Calculated properties

A surface Ru atom (bonded to 6 Al and 4 Ru, and to Zn of the adsorbate; level with the adsorbate-free surface's top heavy atom; one of 2 alike) beside reacted ZnMe2 (split into CH3Zn (on Ru) and CH3 (on Al and Ru)) on clean RuAl(110) surface (coverage 1.00 per nm²) was studied in RPBE ΔSCF on r2SCAN+rVV10 geometries (remark: its lab check passed, but had no case like this; other products may be lower), where its Ru 3d5/2 core-level shift with respect to the substrate line equals -0.10 eV.